Calculated properties

| Crystal | Symmetry | Functional | Calculated largest eigenvalue gap in the neighborhood of the Fermi level [eV] | Calculated energy separation between the highest filled and lowest empty states [eV] |
|---|---|---|---|---|
| CdCu$_{2}$SiS$_{3}$Te | Cm, monoclinic | DFT-HSE06 | 1.725 | 1.725 |